{"formula": "BiInPBr", "case": "ultrathin sheet, +2% biaxial strain in its plane", "xc": "DFT-LDA", "energy relative to the unstrained structure [meV per atom]": 5.479, "mean in-plane 2D stress (positive = tensile) [N/m]": 1.237}
{"formula": "LiFeO2", "sg": "P63mc", "case": "+1.5% biaxial strain in the (0001) plane, other dimensions held", "xc": "rigid-ion Morse (force field)", "remark": "not the ground state", "energy relative to the unstrained structure [meV per atom]": 5.552, "⟨σ_∥⟩ (tension positive) [GPa]": 6.661}
{"formula": "WNb2CN2", "sg": "P3m1", "case": "-0.8% uniaxial strain along [0001]", "xc": "SevenNet-0 (machine-learned potential)", "energy relative to the unstrained structure [meV per atom]": 0.989, "uniaxial tensile stress (negative in compression) [GPa]": -3.557}
{"formula": "W2S3Se", "sg": "Pmm2", "case": "-1% uniaxial strain along [001]", "xc": "PET-OMAD-S+D3(BJ) (machine-learned potential)", "energy relative to the unstrained structure [meV per atom]": 1.338, "uniaxial tensile stress (negative in compression) [GPa]": -2.418}
{"formula": "PbTiSrBaO6", "sg": "Pmm2", "case": "+2.4% biaxial strain in the (001) plane, other dimensions held", "xc": "GGA-PBE", "energy relative to the unstrained structure [meV per atom]": 13.88, "⟨σ_∥⟩ (tension positive) [GPa]": 5.873}
{"formula": "Co2Ni2GeSi3", "sg": "Pm", "case": "-1.5% biaxial strain in the (100) plane", "xc": "GFN1-xTB (tight binding)", "energy relative to the unstrained structure [meV per atom]": 2.181, "⟨σ_∥⟩ (tension positive) [GPa]": -1.837}
{"formula": "cadmium antimonide (CdSb)", "sg": "Pbca", "case": "-0.75% biaxial strain in the (001) plane", "xc": "PBE+D3", "energy relative to the unstrained structure [meV per atom]": 0.805, "⟨σ_∥⟩ (tension positive) [GPa]": -0.598}
{"formula": "Al4Te2SeS", "sg": "P3m1", "case": "+3% biaxial strain in the (0001) plane", "xc": "CHGNet 0.3.0+D3(BJ) (machine-learned potential)", "energy relative to the unstrained structure [meV per atom]": 8.867, "⟨σ_∥⟩ (tension positive) [GPa]": 1.649}